Calculated properties

Crystal, Symmetry, Method, Result
LiSnCl3 (lithium tin trichloride), R3c, r2SCAN+rVV10, magnetic moment 0.00 μ_B/atom
AlGeNi6, P4/mmm, r2SCAN, formation energy from the elements -0.34 eV atom⁻¹